Simulation summary

* rhombohedral Ti2V3Mn (space group R-3m, #166): r2SCAN meta-GGA Bader volume averaged over Ti sites 11.5 Å3, Bader volume averaged over V sites 14.6 Å3, Bader volume averaged over Mn sites 18.2 Å3
* orthorhombic Ba2PtH6 (space group Cmce, #64): HSE06 hybrid DFT computed band gap 2.69 eV
* orthorhombic Pr2NpO6 (space group Pnnm, #58): r2SCAN shifted to the HSE06 gap static index of refraction (electronic only) 1.89, ε_∞ 3.58, refractive index n (λ = 589 nm) 1.93, static electronic birefringence 0.097, Δn at 589 nm 0.102, Abbe no. 36
* LaCu2Al4Si (space group P4/nmm): r2SCAN meta-GGA D(E_F) 0.21 per eV per atom
* monoclinic NbP2 (space group C2/m, #12): r2SCAN meta-GGA imaginary part of the dielectric constant due to interband transitions at 0.5 eV 16, imaginary part of the dielectric constant due to interband transitions at 0.75 eV 15, imaginary part of the dielectric constant due to interband transitions at 1 eV 14, imaginary part of the dielectric constant due to interband transitions at 1.25 eV 13, imaginary part of the dielectric constant due to interband transitions at 1.5 eV 13, imaginary part of the dielectric constant due to interband transitions at 2 eV 17
* rhombohedral KCu2AsBr6 (space group R-3, #148): r2SCAN+rVV10 distance to the convex hull 86 meV atom⁻¹, cohesive energy 2.77 eV/atom, density ρ 4.05 g/cm^3
* monoclinic SrRhSi2 (space group P2_1/m, #11): r2SCAN meta-GGA elastic constant C46 -3.7 GPa
* Sr2Zn2SnSi (space group P-6m2): r2SCAN meta-GGA Sr-4d N(E_F) per eV per Sr atom 0.39, Zn-3d N(E_F) per eV per Zn atom 0.004, Sn-5s N(E_F) per eV per Sn atom 0.003, Sn-5p N(E_F) per eV per Sn atom 0.22, Si-3p N(E_F) per eV per Si atom 0.053